Computed values

* ScHfN (P3m1): PBEsol calculated energy band gap 0.00 eV
* Co₆Ge₄SiSn (P6/mmm, hexagonal): MS-PBEl calculated energy band gap 0.00 eV
* Fe3CoNi12 (Amm2): HISS calculated energy band gap 0.00 eV
* Ge₂Ir₂U (P4/nmm, tetragonal), (100) surface plane, film thickness 8.3 Å: LDA (remark: not the ground state) calculated energy band gap 0.00 eV
* Mo₂NbW (Immm, orthorhombic), (100) surface plane, film thickness 6.3 Å: HISS calculated energy band gap 0.00 eV
* BaFe₂Se₄ (I4/m, tetragonal): HSE06 (remark: not the ground state; doubtful) calculated energy band gap 0.00 eV
* ordered Sr₃Si₀.₅Ge₀.₅O (Pmn2₁, orthorhombic): HSE06 calculated energy band gap 0.85 eV
* K₂Li₂S₄Th (C2/m, monoclinic), (010) surface plane, film thickness 8.2 Å: GAM calculated energy band gap 1.40 eV